First-principles data

With r2SCAN, we obtain for neutral Va<sub>Hf</sub> (site 1 of 2) in Hf<sub>4</sub>VC<sub>5</sub> (R-3m) (30-atom cell) a mean outward NN displacement Δr around the defect of 0.116 Å and a largest displacement magnitude among host-lattice atoms of 0.121 Å.
With r2SCAN, we obtain for a neutral Zn vacancy (site 3 of 4) in HfZr2NbZn8 (Cm) (36-atom cell) a mean outward NN displacement Δr around the defect of -0.067 Å and a largest displacement magnitude among host-lattice atoms of 0.105 Å.
With r2SCAN, we obtain for neutral Cu<sub>P</sub> in CuZnP<sub>2</sub>O<sub>7</sub> (C2) (33-atom cell) a mean outward NN displacement Δr around the defect of 0.194 Å and a largest displacement magnitude among host-lattice atoms of 0.960 Å.
Calculations on neutral As<sub>In</sub> in InAl<sub>3</sub>As<sub>3</sub>Sb (P3m1) (32-atom cell) with HSE06 yield a mean outward NN displacement Δr around the defect of 0.007 Å and a largest displacement magnitude among host-lattice atoms of 0.098 Å.
With r2SCAN, we obtain for neutral Va<sub>C</sub> (next to 2 Ti, 3 V and 1 Zr) in ZrTi<sub>2</sub>V<sub>3</sub>C<sub>6</sub> (P-1) (24-atom cell) a mean outward NN displacement Δr around the defect of 0.096 Å and a largest displacement magnitude among host-lattice atoms of 0.159 Å.
Calculations on neutral Vac<sub>K</sub> in KBi<sub>2</sub>SbO<sub>6</sub> (R3) (40-atom cell) with r2SCAN yield a mean outward NN displacement Δr around the defect of -0.034 Å and a largest displacement magnitude among host-lattice atoms of 0.392 Å.
Calculations on a neutral Zn-on-Mg antisite in Ca5MgZn2 (Fmmm) (32-atom cell) with r2SCAN yield a mean outward NN displacement Δr around the defect of -0.074 Å and a largest displacement magnitude among host-lattice atoms of 0.120 Å.
With r2SCAN, we obtain for neutral Vac<sub>Ca</sub> (site 2 of 2) in Ca<sub>2</sub>AgBiSe<sub>4</sub> (P2/m) (32-atom cell) a mean outward NN displacement Δr around the defect of 0.208 Å and a largest displacement magnitude among host-lattice atoms of 0.263 Å.